First-principles data

Crystal, Space group, System, Theory, Result
Ca2MgPAs, Cmc21, "(100) surface, 8.4 Å film", HSE06, surface formation energy 1.05 J m-2
trigonal HfCu2P2(10-11), P-3m1, 8.6 Å thick layer, HSE06, computed bandgap 0.00 eV
Hf2IrPd, -, "(001) film, about 9 Å thick (on the ordered crystal's own axes), with Ni for the outermost Ir", HISS, work function φ 3.88 eV
tetragonal AlTi, I41/amd, "neutral aluminum vacancy, simulation box of 36 atoms", PBEsol, density of states N(E) averaged over approximately E_F ± 0.4 eV 0.788 states/eV per atom